[optB86b-vdW on r2SCAN geometries] cubic AlIr in Pm-3m, Ta diffusing by the vacancy mechanism, on Ir's site, paired with a vacancy of Ir (remark: not checked against measurements): binding energy of the solute–vacancy pair (positive values mean binding) = 0.00 eV